r²SCAN predicts that CuGeMn2S4 (I-42m) (remark: without LO-TO splitting) has a highest Γ-point phonon frequency of 313 1/cm.

r2SCAN+rVV10 and r2SCAN predicts that Rb2Te2 (Pbam) has a frequency ω of the strongest infrared-active mode of 93 1/cm, an intensity of the strongest infrared line of 62.6 km/mol, a sum of infrared (IR) band intensities of 180 km/mol and a largest ωLO among the polar modes of 118 1/cm.

r²SCAN gives AsBaGaO (P63mc) a Ba root mean square displacement (1D RMSD) at 298 K of 0.099 angstrom, a Ga root mean square displacement (1D RMSD) at 298 K of 0.094 angstrom, an As root mean square displacement (1D RMSD) at 298 K of 0.091 angstrom and an O root mean square displacement (1D RMSD) at 298 K of 0.103 angstrom.

r²SCAN predicts that CaGe2Ir2 (I4/mmm) has a thermal expansion coefficient along the a axis at 300 K of 7.1 ppm/°C, a linear thermal expansion coefficient αb at 300 K of 7.1 ppm/°C and a coefficient of thermal expansion (CTE) in the c direction at 300 K of 14.3 ppm/°C.